First-principles data

Compound	Case	Functional	Remark	Result
amorphous In-Ga oxide (In:Ga = 1:2)	Ga atom (neighbours O at 1.81, 1.87, 1.92, 2.08 and 2.08 Å; nearest metal In at 3.06 Å; 2.73 Å from the defect) at interstitial H (charge +1; as a hydroxyl; nearest metals In at 2.5 Å, In at 2.5 Å, In at 2.7 Å, Ga at 2.7 Å and Ga at 2.7 Å)	HSE06 on r²SCAN geometries	such values missed their lab check; a learned potential made the glass	⁷¹Ga C_Q 22.1 MHz; asymmetry parameter η of the electric field gradient tensor 0.88
amorphous In-Ga-Zn oxide (In:Ga:Zn = 2:3:1)	Ga atom (bonded to 5 O; 3.80 Å from the defect) at an O vacancy holding one H (charge +1; as H on metal; the missing O was bonded to 1 In, 1 Ga and 1 Zn; nearest metals In at 1.7 Å, Zn at 2.1 Å, Ga at 2.4 Å, In at 3.2 Å and In at 3.4 Å)	HSE06 on r²SCAN geometries	such values missed their lab check; a learned potential made the glass; includes a lasting rearrangement of the glass; the sign means little, as η is near 1	⁷¹Ga C_Q 10.8 MHz
amorphous Ga2O3	Ga atom (bonded to 5 O; 3.66 Å from the defect) at an O vacancy holding one H (charge +1; as H on metal; the missing O was bonded to 3 Ga; nearest metals Ga at 2.0 Å, Ga at 2.0 Å, Ga at 2.2 Å, Ga at 3.1 Å and Ga at 3.3 Å)	DFT-r2SCAN	such values missed their lab check; a learned potential made the glass; the sign means little, as η is near 1	⁷¹Ga C_Q 18.5 MHz; asymmetry parameter η of the electric field gradient tensor 0.94
amorphous Ga-Zn mixed oxide with a molar Ga-to-Zn ratio of 2:1	Ga atom (bonded to 4 O; 3.74 Å from the defect) at an O vacancy with one H 4.1 Å away (charge -1; as H on metal; the missing O was bonded to 2 Ga and 1 Zn; the metals nearest to the vacant site are Zn at 1.3 Å, Ga at 1.4 Å, Ga at 2.5 Å, Ga at 3.3 Å and Ga at 3.7 Å)	HSE06 on r²SCAN geometries	such values missed their lab check; a learned potential made the glass; metals trap two of the electrons; includes a lasting rearrangement of the glass	⁷¹Ga C_Q 16.7 MHz
amorphous In-Ga mixed oxide with a molar In-to-Ga ratio of 1:1	Ga atom (bonded to 4 O; 3.72 Å from the defect) at interstitial H (charge -1; as H on metal; nearest metals In at 1.8 Å, In at 2.0 Å, Ga at 3.1 Å, Ga at 3.5 Å and Ga at 3.7 Å)	DFT-r2SCAN	such values missed their lab check; a learned potential made the glass; usually not the lowest form at this charge	⁷¹Ga C_Q -14.6 MHz; asymmetry parameter η of the electric field gradient tensor 0.73
amorphous In-Ga mixed oxide with a molar In-to-Ga ratio of 1:5	Ga atom (bonded to 4 O; 2.98 Å from the defect) at an O vacancy with two H 4.0 and 5.8 Å away (charge +2; as one H on metal and a hydroxyl; the missing O was bonded to 3 Ga; the metals nearest to the vacant site are Ga at 2.1 Å, Ga at 2.2 Å, Ga at 2.6 Å, Ga at 2.8 Å and Ga at 3.0 Å)	HSE06 on r²SCAN geometries	such values missed their lab check; a learned potential made the glass; includes a lasting rearrangement of the glass; the sign means little, as η is near 1	⁷¹Ga C_Q -19.5 MHz
amorphous In-Ga mixed oxide with a molar In-to-Ga ratio of 2:1	Ga atom (bonded to 4 O; 3.05 Å from the defect) at an O vacancy with one H 4.4 Å away (charge +1; as H on metal; the missing O was bonded to 1 In and 2 Ga; the metals nearest to the vacant site are Ga at 2.1 Å, Ga at 2.5 Å, In at 2.7 Å, In at 3.1 Å and Ga at 3.2 Å)	DFT-r2SCAN	such values missed their lab check; a learned potential made the glass	⁷¹Ga C_Q -7.5 MHz; asymmetry parameter η of the electric field gradient tensor 0.56
amorphous In-Ga-Zn-O (In:Ga:Zn = 1:4:1)	Ga atom (bonded to 5 O; 3.96 Å from the defect) at an O vacancy holding one H (charge -1; as H on metal; the missing O was bonded to 1 In, 1 Ga and 2 Zn; nearest metals Zn at 1.9 Å, Zn at 2.0 Å, Ga at 2.2 Å, In at 2.2 Å and Ga at 3.4 Å)	LAK on r²SCAN geometries	such values missed their lab check; a learned potential made the glass; metals trap two of the electrons, and in HSE06 such forms are almost never as stable as charge +1; includes a lasting rearrangement of the glass; the sign means little, as η is near 1	⁷¹Ga C_Q 7.7 MHz
amorphous In-Ga-Zn-O (In:Ga:Zn = 1:2:1)	Ga atom (bonded to 4 O at 1.78 to 1.87 Å), quenched structure 5, no defects	r²SCAN with semicore states	such values missed their lab check; a learned potential made the glass	⁷¹Ga C_Q 20.4 MHz
amorphous Ga-Zn mixed oxide with a molar Ga-to-Zn ratio of 5:1	Ga atom (bonded to 4 O; 3.96 Å from the defect) at an O vacancy with one H 2.8 Å away (charge -1; as H on metal; the missing O was bonded to 3 Ga; the metals nearest to the vacant site are Ga at 1.5 Å, Ga at 1.6 Å, Ga at 2.3 Å, Ga at 2.9 Å and Ga at 3.1 Å)	LAK on r²SCAN geometries	such values missed their lab check; a learned potential made the glass; metals trap two of the electrons	⁷¹Ga C_Q 8.2 MHz
amorphous In-Ga-Zn-O (In:Ga:Zn = 1:1:4)	Ga atom (neighbours O at 1.84, 1.85 and 1.87 Å; H at 1.64 Å; nearest metal Zn at 2.98 Å; 1.64 Å from the defect) at an O vacancy holding one H (charge +1; as H on metal; the missing O was bonded to 1 In, 1 Ga and 2 Zn; nearest metals Ga at 1.8 Å, Zn at 2.0 Å, In at 2.5 Å, Zn at 2.6 Å and Ga at 3.2 Å)	HSE06 on r²SCAN geometries	such values missed their lab check; a learned potential made the glass; the sign means little, as η is near 1	⁷¹Ga C_Q -6.4 MHz; asymmetry parameter η of the electric field gradient tensor 0.85
amorphous Ga-Zn oxide (Ga:Zn = 1:2)	Ga atom (bonded to 4 O; 3.04 Å from the defect) at an O vacancy (charge 0; the missing O was bonded to 1 Ga and 2 Zn; nearest metals Ga at 1.5 Å, Zn at 1.5 Å, Zn at 1.9 Å, Ga at 3.0 Å and Zn at 3.3 Å)	DFT-r2SCAN	such values missed their lab check; a learned potential made the glass	⁷¹Ga C_Q -8.1 MHz; asymmetry parameter η of the electric field gradient tensor 0.81
amorphous In-Ga-Zn-O (In:Ga:Zn = 3:2:1)	Ga atom (bonded to 5 O; 3.26 Å from the defect) at interstitial H (charge -1; as a hydroxyl; nearest metals Ga at 2.5 Å, Ga at 2.6 Å, Ga at 2.6 Å, In at 2.8 Å and In at 2.8 Å)	DFT-r2SCAN	such values missed their lab check; a learned potential made the glass; it may ionize in a larger cell; metals trap two of the electrons, and in HSE06 such forms are almost never as stable as charge +1; includes a lasting rearrangement of the glass	⁷¹Ga C_Q -23.4 MHz; asymmetry parameter η of the electric field gradient tensor 0.73
amorphous In-Ga-Zn-O (In:Ga:Zn = 2:1:3)	Ga atom (neighbours O at 1.85, 1.93, 1.94 and 2.05 Å; H at 1.65 Å; nearest metal Zn at 2.70 Å; 1.65 Å from the defect) at interstitial H (charge -1; as H on metal; nearest metals Ga at 1.6 Å, In at 1.9 Å, Zn at 2.7 Å, Zn at 3.0 Å and Ga at 3.2 Å)	HSE06 on r²SCAN geometries	such values missed their lab check; a learned potential made the glass; usually not the lowest form at this charge; the sign means little, as η is near 1	⁷¹Ga C_Q -12.8 MHz; asymmetry parameter η of the electric field gradient tensor 0.98
a-InGaZnO4 (cooling rate 270 K/ps)	Ga atom (bonded to 4 O; 3.25 Å from the defect) at interstitial H (charge +1; as a hydroxyl; nearest metals Zn at 2.3 Å, Zn at 2.5 Å, Ga at 2.7 Å, Ga at 3.0 Å and In at 3.0 Å)	LAK on r²SCAN geometries	such values missed their lab check; a learned potential made the glass	⁷¹Ga C_Q -23.1 MHz
amorphous Ga-Zn mixed oxide with a molar Ga-to-Zn ratio of 1:1	Ga atom (neighbours O at 1.83, 1.86, 1.86 and 1.87 Å; nearest metal Ga at 2.91 Å; 2.4 Å from the defect) at interstitial H (charge +1; as a hydroxyl; nearest metals Ga at 2.4 Å, Zn at 2.4 Å, Ga at 2.7 Å, Ga at 2.7 Å and Zn at 2.9 Å)	HSE06 on r²SCAN geometries	such values missed their lab check; a learned potential made the glass; includes a lasting rearrangement of the glass	⁷¹Ga C_Q -15.5 MHz; asymmetry parameter η of the electric field gradient tensor 0.82
amorphous In-Ga mixed oxide with a molar In-to-Ga ratio of 3:1	Ga atom (bonded to 5 O at 1.86 to 1.98 Å), quenched structure 6, no defects	LAK on r²SCAN geometries	such values missed their lab check; a learned potential made the glass; the sign means little, as η is near 1	⁷¹Ga C_Q 9.4 MHz
amorphous In-Ga-Zn-O (In:Ga:Zn = 1:3:6)	Ga atom (bonded to 4 O at 1.82 to 1.88 Å), quenched structure 7, no defects	LAK on r²SCAN geometries	such values missed their lab check; a learned potential made the glass	⁷¹Ga C_Q -14.0 MHz